Q: What does GGA-PBE give for GaAlPSb (R3m) (-1.5% biaxial strain in the (10-10) plane)?
A: The average volume per atom is 25.0 A^3/atom.